{"formula": "(11-20)-oriented trigonal Ga3CuCo surface", "sg": "P3m1", "case": "8.2 Å film", "xc": "GGA-PBE", "mean nearest-neighbor separation [angstrom]": 2.429, "distance between the top and bottom atomic planes of the slab [angstrom]": 6.447, "minimum interatomic distance [angstrom]": 2.360}
{"formula": "ScInN2", "case": "(010) film, about 9 Å thick, with Y for the outermost Sc", "xc": "GGA-PBEsol", "mean nearest-neighbor separation [angstrom]": 2.255, "thickness excluding van der Waals radii [angstrom]": 7.055, "nearest-neighbor distance between a substituted site and the rest of the film [angstrom]": 2.283}